nitrogen substituting for oxygen near the interface of amorphous Al₂O₃ on amorphous In₃GaZn₂O₈, 0.1 Å from interface 1 in a-In₃GaZn₂O₈, coordinated by 1 Al, 1 Ga and 1 In
functional: HISS
remark: one site in one model; the glass itself may hold the carrier; includes a wider rearrangement of the stack; an unsure charge correction; its depth differs with its charge; the same calculation in HSE06 missed its lab check
Et − Ev (+3/-1), a-In₃GaZn₂O₈: 2.66 eV